Simulation summary

We ran r2SCAN+rVV10 on N/O site exchange in C₁₇H₁₅CdNO₆ (C2/c) (charge: 0) and found that its site-exchange energy for two neighboring atoms is 2.81 eV.
When Ge/La site exchange in La₃Ge₆N₁₁ (P4bm) (charge: 0) is calculated with r2SCAN (remark: ends as another defect, in which an exchanged atom lies far from the site that it was given), the site-exchange energy for two neighboring atoms is 6.21 eV.
We ran r2SCAN on B and Ta on each other's sites in Ta3B4 (Immm) (charge: 0) (remark: ends as another defect, in which an exchanged atom lies far from the site that it was given) and found that its site-exchange energy for two neighboring atoms is 8.81 eV.
We ran r2SCAN on Au/V site exchange in VAu₄ (I4/m) (charge: 0) and found that its site-exchange energy for two neighboring atoms is 0.57 eV.
When Gd/Si site exchange in δ-Gd₂Si₂O₇ (Pnma) (charge: 0) is calculated with r2SCAN (remark: ends as another defect, in which an exchanged atom lies far from the site that it was given), the site-exchange energy for two neighboring atoms is 4.52 eV.
When Co and Mn on each other's sites in MnCoAl2 (P4/mmm) (charge: 0) is calculated with r2SCAN, the site-exchange energy for two neighboring atoms is 0.89 eV.
When La/Sn site exchange in LaSn (Cmcm) (charge: 0) is calculated with r2SCAN, the site-exchange energy for two neighboring atoms is 3.76 eV.
When Ge/Si site exchange in ordered Ge₀.₃₁₂₅Si₀.₆₈₇₅ (P1) (charge: 0) is calculated with r2SCAN, the site-exchange energy for two neighboring atoms is -0.01 eV.
We ran r2SCAN on B/Sc site exchange in Sc₇BCl₁₂ (R3) (charge: 0) (remark: ends as another defect, in which an exchanged atom lies far from the site that it was given) and found that its site-exchange energy for two neighboring atoms is 8.53 eV.
When Si/Sn site exchange in Hg₂SnSiAs₄ (I4̄) (charge: 0) is calculated with r2SCAN+rVV10, the site-exchange energy for two neighboring atoms is 0.20 eV.
When Mn/Nb site exchange in MnNb₃Se₆ (P6₃22) (charge: 0) is calculated with r2SCAN, the site-exchange energy for two neighboring atoms is 1.87 eV.
We ran r2SCAN on Mo and Zr on each other's sites in ZrMoGe (Pnma) (charge: 0) and found that its site-exchange energy for two neighboring atoms is 1.58 eV.
We ran r2SCAN on Sn/Sr site exchange in Sr₂Sn (Pnma) (charge: 0) and found that its site-exchange energy for two neighboring atoms is 4.18 eV.
When Mg/Ta site exchange in MgTa₂O₆ (P4₂/mnm) (charge: 0) is calculated with r2SCAN, the site-exchange energy for two neighboring atoms is 0.83 eV.
When Co/Sn site exchange in Co₃Sn₂S₂ (R3̄m) (charge: 0) is calculated with r2SCAN, the site-exchange energy for two neighboring atoms is 4.15 eV.
When Sr/Zn site exchange in SrZnO₂ (Pnma) (charge: 0) is calculated with r2SCAN, the site-exchange energy for two neighboring atoms is 2.64 eV.